First-principles data

Calculations on adsorbed Si$_{3}$H$_{8}$ splitting into adsorbed SiH$_{3}$SiH$_{2}$ and adsorbed SiH$_{3}$ on the Si-terminated (10-12) facet of NbSi$_{2}$, precovered with 7.8 CH$_{3}$O nm⁻² (slab cell with a surface area of 1.53 nm²) with harmonic transition-state theory on r2SCAN+rVV10//rev-vdW-DF2 (remark: the same calculation in rev-vdW-DF2 missed its lab check on clean surfaces' barriers; the surface itself rearranges; an adsorbed state may be short-lived; it may split as it lands; only an estimate, as no saddle converged) yield a log₁₀ of the forward rate constant k$_{f}$ (s⁻¹) at 200 °C of -15.5, a log₁₀ of the forward rate constant k$_{f}$ (s⁻¹) at 300 °C of -10.4 and a log₁₀ of the forward rate constant k$_{f}$ (s⁻¹) at 400 °C of -6.8.
With harmonic transition-state theory on rev-vdW-DF2, we obtain for the reaction RhCp(CO)2* → RhCp(CO)* + CO* on Rh(111) (remark: this method missed its lab check on barriers; an adsorbate's ring lies on the surface, and has nearly left its metal; it probably has a faster way to split) a log10 of the reverse rate constant in s⁻¹ at 300 °C, per site at unit coverages of 7.1.
With optB88-vdW//rev-vdW-DF2, we obtain for the reaction RuH2(PF3)4* → RuH(PF3)4* + H* on Al-terminated RuAl(100) precovered with 2.5 CH3 per nm² (1.61 nm² cell) (remark: the same calculation in rev-vdW-DF2 missed its lab check on clean surfaces' barriers; any barrier to entering the layer is left out; only an estimate, as no saddle converged; the top lies below the separated reactants or products) an apparent activation energy relative to the gas-phase reactant of -1.06 eV.
With LAK on r2SCAN geometries, we obtain for an O atom (bonded to 3 In and 1 Ga; to 2 In and 1 Ga without the defect; 2.65 Å from the defect) at interstitial H (charge -1; as H on metal; nearest metals In at 1.9 Å, In at 2.2 Å, Ga at 2.9 Å, Zn at 2.9 Å and In at 3.1 Å) in a-InGaZnO (In:Ga:Zn = 10:1:1) (remark: such values missed their lab check; a learned potential made the glass; usually not the lowest form at this charge) a ¹⁷O NMR quadrupolar coupling parameter C_Q of 2.34 MHz.
Calculations on SiH3(NMe2) adsorbed on fluorinated rutile SnO2(110), with 4.7 terminal F and 4.7 bridging F per nm² (coverage 0.78 × 10¹⁴ cm⁻², molecular state) with rev-vdW-DF2//r2SCAN+rVV10 (remark: not checked against measurements; the gap nearly closes, so it's sensitive to the cell and method; depends on the slab's thickness; at best metastable, as a reacted form is lower in r2SCAN+rVV10) yield an adsorption energy, defined as E(adsorbate/surface) − E(surface) − E(free adsorbate) of -1.19 eV.
With PBEsol ΔSCF on r2SCAN+rVV10 geometries, we obtain for a surface Pt atom (bonded to 9 Pt, and to Si of the adsorbate; 0.2 Å above the adsorbate-free surface's top heavy atom) beside the adsorbed product of the step SiHMe3 → SiMe3* + H* on bare Pt(111) (coverage 0.94 per nm²) (remark: its lab check passed, but had no case like this; the program warned about the relaxation's electronic state; the product may have lower forms) a Pt 4f7/2 core-level binding energy (CLBE, Fermi-level reference, aligned to one measured peak) of 71.27 eV and a XPS chemical shift of Pt 4f7/2 from the substrate component of 0.21 eV.
With LAK on r2SCAN geometries, we obtain for an O atom (bonded to 4 In; 2.75 Å from the defect) at interstitial H (charge -1; as a hydroxyl; nearest metals Zn at 2.3 Å, Zn at 2.5 Å, In at 2.6 Å, In at 2.6 Å and In at 2.8 Å) in amorphous InZnO_x (In/Zn = 1/2) (remark: such values missed their lab check; a learned potential made the glass; it may ionize in a larger cell; metals trap two of the electrons, and in HSE06 such forms are almost never as stable as charge +1; includes a lasting rearrangement of the glass; the sign means little, as η is near 1) a ¹⁷O NMR quadrupolar coupling parameter C_Q of 1.11 MHz.
With r2SCAN + T-matrix and Boltzmann transport, we obtain for B-site Y in zinc-blende boron monophosphide (1×10²⁰ cm⁻³ defects in the +2 charge state, Y displaced from the lattice site on relaxation, without phonon–carrier scattering) (remark: this method missed its lab check on dopants that give free carriers; rough, as its electronic state depends on the k-points; rough, as an atom is too loosely held to be harmonic; sensitive to a small gap between the defect's levels; its structure depends on the supercell's size) a relative decrease in lattice thermal conductivity κ$_{L}$ at 300 K of 80 % and an increase in thermal resistivity at 300 K of 8.3 m K/kW.